{"compound": "the gas-phase dissociative electron attachment e⁻ + BOBr → BBr⁻ + O", "method": "r2SCAN-D4//ωB97X-D3(BJ)", "remark": "not checked against measurements", "reaction threshold energy from thermochemistry at 0 K [eV]": 8.03}
{"compound": "*Co(C2H5)Cl + *H → *CoCl + *C2H6 on Co(0001)", "method": "rev-vdW-DF2", "remark": "this method missed its lab check; the saddle is only one stage's, and another may be higher; DFT didn't follow the whole path", "activation energy Ea (reference: reactants adsorbed separately) [eV]": 0.71}
{"compound": "an O vacancy in amorphous In-Zn oxide (In:Zn = 2:1)", "system": "168-atom sample no. 7", "method": "r2SCAN + transition-state theory", "remark": "a learned potential made the glass; not checked against measurements; corrected for the glass's own relaxation", "Ea of defect diffusion in charge state +2, 100–400 °C [eV]": 1.04, "base-10 logarithm of the diffusivity prefactor D0 in cm²/s in the +2 charge state, 100–400 °C": -1.7}
{"compound": "clean TiN(100)", "system": "reaction [C2H6N]* + Ru(dmbd)(CO)3 → [C2H6N]Ru(dmbd)(CO)2* + CO (Ru(dmbd)(CO)3 = tricarbonyl(2,3-dimethylbutadiene)ruthenium) at a full inhibitor layer of bis(dimethylamino)dimethylsilane (bound by SiMe2(NMe2)2 → SiC4H12N* + C2H6N*; 1.1 per nm²), supercell area of 1.78 nm²", "method": "r2SCAN+rVV10", "remark": "not checked against measurements; from a constrained structure, not a true saddle; its electronic state is in doubt", "transition-state level, with the zero of energy at the separated reactants [eV]": 1.08, "Ea from the adsorbed state [eV]": 2.15}